With GGA-PBE, we obtain for the (001) surface of Hg2P3Cl (space group C2/c) (11.2 Å film) an EA of 4.76 eV.

With GGA-PBEsol, we obtain for the AgPS3(010) surface (space group No. 12) (thickness t = 10.1 Å) an EA of 3.92 eV.

With PBE+rVV10L, we obtain for a two-dimensional crystal of HfSSe (space group No. 156) (thickness 1 layer) an EA of 5.03 eV.

With DFT-LDA, we obtain for a two-dimensional crystal of BiSbTe3 (space group No. 8) (layer count 2) an EA of 4.63 eV.